Relaxed structures from a DFT study of Cl2 adsorbed on amorphous Al2O3 with 7.2 F per nm²

They can include metastable forms and reference structures, such as a clean host or a free molecule. Learned potentials proposed many of the starting structures, and made any amorphous part.

A slab (Al36Cl2F8H6O53), relaxed in r2SCAN+rVV10 with the first 52 atoms held:
105
Lattice="10.3634 0 0 -0.0736 10.699 0 0 0 28" pbc="T T F"
H 0.559 4.656 5
H 9.607 0.713 5.199
H 5.632 10.403 5.731
O 0.467 5.129 5.829
O 9.748 10.666 5.761
H 9.216 6.821 6.071
O 5.081 10.394 6.52
H 5.85 3.325 6.611
H 1.074 0.032 6.696
O 8.667 6.339 6.703
O 9.895 2.857 6.856
O 7.309 9.059 6.923
O 7.394 1.112 7.008
O 5.21 2.731 7.013
O 2.407 3.369 7.13
Al 9.449 4.684 7.081
Al 1.776 5.05 7.104
O 2.843 6.349 7.106
Al 8.641 10.293 7.097
O 1.708 0.529 7.281
Al 1.059 2.227 7.485
Al 5.694 1.061 7.626
O 7.882 4.029 7.639
O 9.609 8.793 7.656
Al 8.473 2.212 7.85
Al 5.698 9.097 7.78
Al 8.071 7.673 7.858
O 3.776 9.044 8.201
Al 3.864 3.176 8.336
O 0.419 4.942 8.326
O 9.387 0.712 8.424
Al 3.141 7.388 8.432
O 4.031 1.361 8.509
O 6.329 7.542 8.528
Al 2.936 10.63 8.5
O 5.972 10.427 8.972
Al 6.879 4.149 9.114
O 0.801 2.328 9.245
O 5.134 4.168 9.174
Al 10.305 8.272 9.16
O 1.593 7.613 9.329
O 9.011 7.104 9.36
O 7.605 2.534 9.503
O 2.728 4.054 9.619
Al 0.226 0.58 9.739
O 4.096 6.629 9.674
Al 0.954 4.024 9.782
O 1.936 10.629 9.955
O 7.274 5.504 10.122
Al 5.875 6.843 10.183
O 9.971 9.604 10.252
Al 4.009 4.947 10.604
Al 8.879 5.945 10.702
Al 5.892 10.092 10.683
O 10.068 4.609 10.887
Al 8.132 1.838 11.042
Al 1.984 7.236 11.042
O 9.812 1.268 11.226
O 6.343 8.377 11.211
O 7.015 0.559 11.47
O 2.479 5.626 11.53
O 5.213 5.713 11.644
O 0.3 7.429 11.655
Al 2.602 10.425 11.688
O 4.46 10.547 11.661
Al 10.072 9.136 11.903
O 2.764 8.524 11.981
O 8.051 3.241 12.104
O 2.304 1.423 12.331
O 5.223 2.489 12.301
O 8.612 5.897 12.528
O 0.898 10.178 12.586
Al 0.453 1.2 12.749
Al 9.563 4.268 12.703
Al 5.747 0.689 12.943
F 0.442 3.007 12.91
O 8.838 8.502 12.945
Al 7.051 8.49 12.962
Al 3.62 2.328 13.051
Al 6.641 3.158 13.195
Al 2.261 5.221 13.271
Al 5.126 5.946 13.379
Al 9.969 6.963 13.361
O 0.549 5.432 13.476
O 3.232 3.882 13.582
Al 2.756 8.14 13.724
O 6.597 9.996 13.685
O 6.483 7.048 13.797
O 3.464 6.522 13.858
O 9.523 1.182 14.035
O 6.178 4.645 13.993
F 4.274 1.037 14.064
O 6.825 1.678 14.08
Al 7.678 5.638 14.22
F 1.053 7.875 14.158
O 8.718 4.084 14.382
F 3.414 9.319 14.644
Al 7.927 0.397 14.666
F 8.975 6.716 14.864
Al 9.415 2.629 15.142
F 8.29 9.871 15.707
F 0.518 2.968 15.825
F 8.3 1.782 16.133
Cl 7.149 5.745 16.801
Cl 5.898 4.242 17.176

A slab (Al36Cl2F8H6O53), relaxed in r2SCAN+rVV10 with the first 52 atoms held:
105
Lattice="10.3634 0 0 -0.0736 10.699 0 0 0 28" pbc="T T F"
H 0.559 4.656 5
H 9.607 0.713 5.199
H 5.632 10.403 5.731
O 0.467 5.129 5.829
O 9.748 10.666 5.761
H 9.216 6.821 6.071
O 5.081 10.394 6.52
H 5.85 3.325 6.611
H 1.074 0.032 6.696
O 8.667 6.339 6.703
O 9.895 2.857 6.856
O 7.309 9.059 6.923
O 7.394 1.112 7.008
O 5.21 2.731 7.013
O 2.407 3.369 7.13
Al 9.449 4.684 7.081
Al 1.776 5.05 7.104
O 2.843 6.349 7.106
Al 8.641 10.293 7.097
O 1.708 0.529 7.281
Al 1.059 2.227 7.485
Al 5.694 1.061 7.626
O 7.882 4.029 7.639
O 9.609 8.793 7.656
Al 8.473 2.212 7.85
Al 5.698 9.097 7.78
Al 8.071 7.673 7.858
O 3.776 9.044 8.201
Al 3.864 3.176 8.336
O 0.419 4.942 8.326
O 9.387 0.712 8.424
Al 3.141 7.388 8.432
O 4.031 1.361 8.509
O 6.329 7.542 8.528
Al 2.936 10.63 8.5
O 5.972 10.427 8.972
Al 6.879 4.149 9.114
O 0.801 2.328 9.245
O 5.134 4.168 9.174
Al 10.305 8.272 9.16
O 1.593 7.613 9.329
O 9.011 7.104 9.36
O 7.605 2.534 9.503
O 2.728 4.054 9.619
Al 0.226 0.58 9.739
O 4.096 6.629 9.674
Al 0.954 4.024 9.782
O 1.936 10.629 9.955
O 7.274 5.504 10.122
Al 5.875 6.843 10.183
O 9.971 9.604 10.252
Al 4.009 4.947 10.604
Al 8.879 5.943 10.7
Al 5.891 10.093 10.682
O 10.066 4.606 10.885
Al 8.131 1.838 11.043
Al 1.985 7.237 11.041
O 9.809 1.264 11.23
O 6.346 8.382 11.211
O 7.014 0.557 11.474
O 2.482 5.628 11.527
O 5.215 5.713 11.642
O 0.301 7.432 11.651
Al 2.599 10.425 11.69
O 4.461 10.543 11.666
Al 10.072 9.137 11.904
O 2.763 8.526 11.98
O 8.049 3.24 12.106
O 2.297 1.422 12.332
O 5.217 2.487 12.289
O 8.613 5.901 12.52
O 0.896 10.177 12.593
Al 9.559 4.273 12.702
Al 0.446 1.196 12.758
Al 5.747 0.687 12.944
F 0.426 3 12.919
Al 3.617 2.326 13.046
Al 7.058 8.495 12.959
O 8.844 8.508 12.956
Al 6.628 3.164 13.182
Al 2.266 5.222 13.267
Al 5.131 5.947 13.377
Al 9.976 6.956 13.351
O 0.555 5.428 13.463
O 3.235 3.881 13.572
Al 2.762 8.138 13.723
O 6.623 10.003 13.701
O 6.488 7.051 13.785
O 3.469 6.521 13.854
O 6.178 4.644 13.991
F 4.272 1.032 14.056
O 9.514 1.177 14.058
O 6.806 1.694 14.081
Al 7.678 5.643 14.239
F 1.06 7.87 14.154
O 8.726 4.1 14.383
F 3.428 9.315 14.639
Al 7.907 0.44 14.685
F 9.004 6.703 14.847
Al 9.436 2.656 15.143
F 0.559 2.973 15.79
F 8.187 10.017 15.875
F 8.291 1.881 16.143
Cl 6.885 5.845 16.734
Cl 7.216 7.818 16.882

A slab (Al36Cl2F8H6O53), relaxed in r2SCAN+rVV10 with the first 52 atoms held:
105
Lattice="10.3634 0 0 -0.0736 10.699 0 0 0 28" pbc="T T F"
H 0.559 4.656 5
H 9.607 0.713 5.199
H 5.632 10.403 5.731
O 0.467 5.129 5.829
O 9.748 10.666 5.761
H 9.216 6.821 6.071
O 5.081 10.394 6.52
H 5.85 3.325 6.611
H 1.074 0.032 6.696
O 8.667 6.339 6.703
O 9.895 2.857 6.856
O 7.309 9.059 6.923
O 7.394 1.112 7.008
O 5.21 2.731 7.013
O 2.407 3.369 7.13
Al 9.449 4.684 7.081
Al 1.776 5.05 7.104
O 2.843 6.349 7.106
Al 8.641 10.293 7.097
O 1.708 0.529 7.281
Al 1.059 2.227 7.485
Al 5.694 1.061 7.626
O 7.882 4.029 7.639
O 9.609 8.793 7.656
Al 8.473 2.212 7.85
Al 5.698 9.097 7.78
Al 8.071 7.673 7.858
O 3.776 9.044 8.201
Al 3.864 3.176 8.336
O 0.419 4.942 8.326
O 9.387 0.712 8.424
Al 3.141 7.388 8.432
O 4.031 1.361 8.509
O 6.329 7.542 8.528
Al 2.936 10.63 8.5
O 5.972 10.427 8.972
Al 6.879 4.149 9.114
O 0.801 2.328 9.245
O 5.134 4.168 9.174
Al 10.305 8.272 9.16
O 1.593 7.613 9.329
O 9.011 7.104 9.36
O 7.605 2.534 9.503
O 2.728 4.054 9.619
Al 0.226 0.58 9.739
O 4.096 6.629 9.674
Al 0.954 4.024 9.782
O 1.936 10.629 9.955
O 7.274 5.504 10.122
Al 5.875 6.843 10.183
O 9.971 9.604 10.252
Al 4.009 4.947 10.604
Al 8.879 5.945 10.702
Al 5.892 10.092 10.683
O 10.068 4.61 10.887
Al 8.133 1.838 11.042
Al 1.985 7.236 11.042
O 9.812 1.268 11.226
O 6.343 8.377 11.21
O 7.015 0.559 11.469
O 2.48 5.625 11.53
O 5.212 5.713 11.645
O 0.301 7.429 11.655
Al 2.602 10.425 11.687
O 4.46 10.548 11.661
Al 10.072 9.137 11.904
O 2.764 8.524 11.98
O 8.053 3.242 12.103
O 2.304 1.424 12.332
O 5.221 2.492 12.301
O 8.612 5.898 12.527
O 0.898 10.179 12.586
Al 0.454 1.201 12.75
Al 9.564 4.268 12.704
Al 5.748 0.689 12.942
F 0.444 3.009 12.908
O 8.838 8.501 12.946
Al 7.051 8.491 12.962
Al 3.62 2.329 13.054
Al 6.641 3.158 13.192
Al 2.261 5.221 13.269
Al 5.123 5.945 13.381
Al 9.971 6.963 13.36
O 0.55 5.432 13.476
O 3.23 3.882 13.59
Al 2.755 8.141 13.724
O 6.597 9.997 13.685
O 6.48 7.049 13.795
O 3.461 6.522 13.857
O 9.526 1.186 14.036
O 6.181 4.644 13.99
F 4.275 1.036 14.063
O 6.827 1.679 14.076
Al 7.676 5.642 14.214
F 1.053 7.875 14.159
O 8.719 4.088 14.383
F 3.415 9.317 14.645
Al 7.928 0.399 14.667
F 8.981 6.708 14.865
Al 9.412 2.632 15.143
F 8.298 9.87 15.702
F 0.508 2.98 15.838
F 8.295 1.78 16.13
Cl 7.115 5.826 16.791
Cl 5.25 5.163 17
